Computed values

4H-SiC [P63mc], vacancy of Si next to interstitial O, 4H polytype, charge -1, spin 1/2, on the hexagonal site of Si, about Cs symmetry, nucleus: Si with 4 C at 1.87 to 1.90 Å, 4.56 Å from the atom with the most spin, mean of 2 alike by DD-PBE0 on HSE06 geometries (remark: the isotropic part lacks core polarization) -> Fermi-contact hyperfine coupling a for silicon-29 -10.9 MHz, anisotropic ²⁹Si hyperfine constant b (A∥ = a + 2b) -1.29 MHz
beta-Si₃N₄ [P6₃/m], Ti interstitial (Tiᵢ), charge 0, spin 1, about Ci symmetry, nucleus: Si with 4 N at 1.73 to 1.74 Å, 3.47 Å from the atom with the most spin, mean of 2 alike, the lower in isotropic coupling's size of 2 such by HSE06 (remark: this charge is never the stable one; the isotropic part lacks core polarization) -> Fermi-contact hyperfine coupling a for silicon-29 -2.28 MHz, anisotropic ²⁹Si hyperfine constant b (A∥ = a + 2b) 0.54 MHz
quartz (SiO₂) [P3₂21], Sn-O pair (Sn_Si–Oᵢ), charge +1, spin 1/2, about C1 symmetry, nucleus: Si with 4 O at 1.59 to 1.62 Å, 5.17 Å from the atom with the most spin by DD-PBE0 on HSE06 geometries (remark: the isotropic part lacks core polarization) -> Fermi-contact hyperfine coupling a for silicon-29 0.43 MHz, anisotropic ²⁹Si hyperfine constant b (A∥ = a + 2b) -0.13 MHz
diamond cubic Si [Fd-3m], interstitial Re, charge 0, spin 1/2, about D2 symmetry, nucleus: Si with 4 Si at 2.32 to 2.39 Å and 1 Re at 2.45 Å, 2.45 Å from the atom with the most spin, mean of 4 alike by DD-PBE0 on HSE06 geometries (remark: sensitive to the k-mesh; the isotropic part lacks core polarization) -> Fermi-contact hyperfine coupling a for silicon-29 -6.32 MHz, anisotropic ²⁹Si hyperfine constant b (A∥ = a + 2b) -9.03 MHz
zinc-blende SiGe [F-43m], interstitial Fe, an ordered alloy, charge 0, spin 1, about Td symmetry, nucleus: Si with 4 Ge at 2.39 to 2.40 Å, 4.61 Å from the atom with the most spin, mean of 12 alike by PBEsol on HSE06 geometries (remark: the isotropic part lacks core polarization) -> Fermi-contact hyperfine coupling a for silicon-29 -3.57 MHz, anisotropic ²⁹Si hyperfine constant b (A∥ = a + 2b) -0.61 MHz
Si2N2O [Cmc21], Cu on Si's site, charge -1, spin 1, about C1 symmetry, nucleus: Si with 1 O at 1.63 Å and 3 N at 1.69 to 1.74 Å, 3.14 Å from the atom with the most spin by HSE06 (remark: the isotropic part lacks core polarization) -> Fermi-contact hyperfine coupling a for silicon-29 6.47 MHz, anisotropic ²⁹Si hyperfine constant b (A∥ = a + 2b) -0.67 MHz